DFT results

According to r2SCAN, Sc5Bi3S in P63/mcm has a magnetisation of 0.070 T and a spin polarisation at Fermi level of -18 %.

At the r²SCAN+U level, K3CrBrF6 in Pbam shows a magnetisation of 0.11 T.

At the r2SCAN level, Li2CeYSe4 in P2/m shows a magnetisation of 0.060 T.

According to r2SCAN, BaZnAl in P-6m2 has a magnetisation of 0.022 T and a spin polarisation at Fermi level of -38 %.